Calculated properties

| formula | system | functional | remark | result |
|---|---|---|---|---|
| an O vacancy with added 2 H near the interface of Al2O3 on GaN(0001) | 2.7 Å into the amorphous Al2O3 from interface 1, the Ga face, (0001), of GaN against Al2O3 | DFT-HSE06 | one site in one model; one charge is only metastable; this method missed its lab check | ε(+2/+1) − E_VBM, GaN 4.06 eV |
| O vacancy plus H close to the interface between SiO2 and the (1-100) face of GaN | d_int = 0.7 Å (in a-SiO2, from interface #1) | DFT-HSE06 | one site in one model; one charge is only metastable; the passivant doesn't stay bonded at the defect; its depth differs with its charge; this method missed its lab check | ε(+2/+1) − E_VBM, GaN -0.02 eV |
| Ga vacancy near the GaN(0001)/Al2SiO5 interface | interface 1: Ga-polar GaN(0001) against Al2SiO5, site 6.1 Å into GaN with 4 N neighbours | DFT-HSE06 | one site in one model; this method missed its lab check | ε(0/-1) − E_VBM, GaN 1.41 eV; conduction band minimum of GaN minus the (0/-1) charge transition level 1.80 eV; (0/-1) charge transition level above the a-Al2SiO5 VBM 2.20 eV; EC − Et (0/-1, a-Al2SiO5) 3.52 eV; ε(-1/-2) − E_VBM, GaN 1.84 eV; conduction band minimum of GaN minus the (-1/-2) charge transition level 1.37 eV |
| near-interface N vacancy in Si3N4/GaN(1-100) | 1.6 Å into the GaN from interface 2, site bonded to 4 Ga | DFT-HSE06 | one site in one model; one charge is only metastable; this method missed its lab check | ε(-1/-2) − E_VBM, GaN 4.12 eV; conduction band minimum of GaN minus the (-1/-2) charge transition level -0.91 eV; (-1/-2) charge transition level above the a-Si3N4 VBM 3.12 eV; EC − Et (-1/-2, a-Si3N4) 1.32 eV |